DFT results

[DFT-LDA] monoclinic ordered Ga0.25Al0.75As0.25Sb0.75 (Cm), (100) plane strained biaxially by +2%: computed energy band gap = 0.19 eV
[DFT-LDA] CaCrMoO6 (P312): computed energy band gap = 0.00 eV